Computed values

gaseous MgCl(SMe), name: chloro(methanethiolato)magnesium by ωB97M-V//ωB97X-D3(BJ) => Mg 3s AO contribution to the excess-electron MO (optimized anion) 58 %, S 3p AO contribution to the excess-electron MO (optimized anion) 8 %, Cl 3p AO contribution to the excess-electron MO (optimized anion) 5 %, fraction of the relaxed anion's excess-electron orbital outside the occupied free-atom shells 25 %, root-mean-square (RMS) radius of the orbital occupied by the extra electron in the geometry-optimized anion 2.4 Å
gaseous Mg(SiH3)Cl, name: chloro(silyl)magnesium by ωB97M-V//ωB97X-D3(BJ) => Mg 3s AO contribution to the excess-electron MO (optimized anion) 50 %, Si 3p AO contribution to the excess-electron MO (optimized anion) 11 %, Si 3s AO contribution to the excess-electron MO (optimized anion) 7 %, fraction of the relaxed anion's excess-electron orbital outside the occupied free-atom shells 25 %, root-mean-square (RMS) radius of the orbital occupied by the extra electron in the geometry-optimized anion 2.6 Å